compound  case  method  remark  passivation reaction energy (negative if exothermic) exchanging atoms with trigonal Se and N2 molecules (Fermi level at mid-gap of GaN) [eV]
an N dangling bond (backed by two Si) with Se in place of the N near the interface of Si3N4 on the polar faces of GaN  2.5 Å into the amorphous Si3N4 from interface 2, the N face, (000-1), of GaN against Si3N4  hybrid DFT (HSE06)  one site in one model; not checked against measurements  -0.87